Simulation summary

crystal; symmetry; system; method; remark; result
La2Zr2O7 (lanthanum zirconium oxide); Cmc21; n-type carriers; r²SCAN with spin–orbit coupling; -; "thermoelectric power (TEP) at 600 K with doping of 1e+18 per cubic centimetre -651 μV/K; thermoelectric power (TEP) at 600 K with doping of 1e+19 per cubic centimetre -453 μV/K; thermoelectric power (TEP) at 600 K with doping of 1e+20 per cubic centimetre -256 μV/K; thermoelectric power (TEP) at 600 K with doping of 1e+21 per cubic centimetre -68 μV/K"
ordered Mg0.5Cd0.5O; R-3m; valence-band holes; HSE06 with spin–orbit coupling; -; "thermoelectric power (TEP) at 600 K with doping of 1e+18 per cubic centimetre 850 μV/K; thermoelectric power (TEP) at 600 K with doping of 1e+19 per cubic centimetre 652 μV/K; thermoelectric power (TEP) at 600 K with doping of 1e+20 per cubic centimetre 454 μV/K; thermoelectric power (TEP) at 600 K with doping of 1e+21 per cubic centimetre 256 μV/K"
CdCl2-type anhydrous magnesium chloride; -; n-type carriers; HSE06 with spin–orbit coupling; -; "thermoelectric power (TEP) at 600 K with doping of 1e+18 per cubic centimetre -457 μV/K; thermoelectric power (TEP) at 600 K with doping of 1e+19 per cubic centimetre -263 μV/K; thermoelectric power (TEP) at 600 K with doping of 1e+20 per cubic centimetre -99 μV/K"
SrAg2GeSeS3; P1; n-type carriers; r²SCAN with spin–orbit coupling; The undoped crystal's own electrons and holes change the coefficient by 10 μV/K or more up to 10¹⁸ per cm³ at 900 K, and the second set's often at heavier doping and lower temperature too. Those values hang on the gap, and on giving electrons and holes the same relaxation time. r2SCAN usually makes a gap too narrow. HSE06 gives these bands a gap of 1.25 eV; "thermoelectric power (TEP) at 600 K with doping of 1e+18 per cubic centimetre -455 μV/K; thermoelectric power (TEP) at 600 K with doping of 1e+19 per cubic centimetre -268 μV/K; thermoelectric power (TEP) at 600 K with doping of 1e+20 per cubic centimetre -129 μV/K; thermoelectric power (TEP) at 600 K with doping of 1e+21 per cubic centimetre -65 μV/K"